crystal	symmetry	functional	remark	energy of formation [eV/atom]
Ga1 Ru1 Sc1	No. 74	PET-OMat-S (machine-learned potential)	-	-0.56
Mn1 O1 Sn3	No. 221	DFT-r2SCAN	-	-0.06
AuLi	Pmma	DFT-HSE06	-	-0.51
Cs2OsO2F4	C2/m	TPSS	doubtful: it includes the strain energy of another functional's geometry	-2.00
BeHgZnSe3	Imm2	DFT (LDA)	-	-0.51
Ga5As2Sb3	I-4m2	r2SCAN-L	doubtful: it includes the strain energy of another functional's geometry	-0.27
Ge2 Ni1 Zr1	No. 129	MACE-MPA-0 (machine-learned potential)	-	-0.59
Ag1 Al2 Cu1 Se2 Te2	No. 1	DFT (LDA)	-	-0.43
BAl3P3Sb	Pmm2	DFT (LDA)	-	-0.20
Au1 Ba1 Si1	No. 194	vdW-DF3-opt2	-	-0.61
Cs2 Na2 Te4 Ti1	No. 21	DFT-HSE06	-	-1.09
Ga1 N2 Ti3	No. 194	AM05	doubtful: it includes the strain energy of another functional's geometry	-1.48
Cl2 Na1	No. 139	DFT-r2SCAN	-	-1.39
Pb4 S3 Se1	No. 47	r2SCAN+SOC	-	-0.56
zinc pyroarsenate	No. 15	DFT-HSE06	-	-1.41
Hg2 S1 Te3 Zn2	No. 6	SOGGA	-	-0.22